Calculated properties

[DFT-r2SCAN] Fe6Al2C (space group P4/mmm): magnetic moment per atom = 0.62 μ_B/atom